Calculated properties

In4CuNi [I422, No. 97] by GGA-PBEsol => lowest ω_opt(Γ) (< 0 if imaginary) 83.31 cm^-1, phonon resistivity ρph perpendicular to c at T = 300 K 9.221 μΩ·cm, c-axis electron-phonon resistivity at 300 K 10.94 μΩ·cm, dimensionless electron–phonon coupling λel-ph 0.460, electronic mean free path at T = 300 K 10.31 nm
Ti3Cu2 [I4/mmm], at 4 GPa by r²SCAN => lowest ω_opt(Γ) (< 0 if imaginary) 157.7 cm^-1
AlAgZr2 [P4/mmm, No. 123], uniaxial strain ε = +1.5% along [110] by r²SCAN => lowest ω_opt(Γ) (< 0 if imaginary) 108.4 cm^-1
Al3InSb2As2 [Cm, No. 8] by r²SCAN => lowest ω_opt(Γ) (< 0 if imaginary) 42.68 cm^-1
CaBa2Cl6 [P-62m, No. 189] by HSE06 => lowest ω_opt(Γ) (< 0 if imaginary) 59.44 cm^-1
Ga2GeS [R-3m, No. 166] by r²SCAN => lowest ω_opt(Γ) (< 0 if imaginary) 57.59 cm^-1
La2AsSe [P4/mmm, No. 123] by N12 => lowest ω_opt(Γ) (< 0 if imaginary) 87.73 cm^-1
Zr3As [Pm-3n, No. 223] by GGA-PBEsol => lowest ω_opt(Γ) (< 0 if imaginary) 78.06 cm^-1
B20 AlPd, biaxial ε∥ = +1%, (001) plane by PET-MAD-S 1.6 (machine-learned potential) => lowest ω_opt(Γ) (< 0 if imaginary) 117.8 cm^-1
SnPdTi6 [Pm-3, No. 200] by HSE06 => lowest ω_opt(Γ) (< 0 if imaginary) 128.1 cm^-1
CuCaSb [P63/mmc, No. 194] by HISS => lowest ω_opt(Γ) (< 0 if imaginary) 63.12 cm^-1
beta-plumbic oxide [P42/mnm, No. 136], biaxial ε∥ = +1%, (110) plane by r²SCAN => lowest ω_opt(Γ) (< 0 if imaginary) 63.30 cm^-1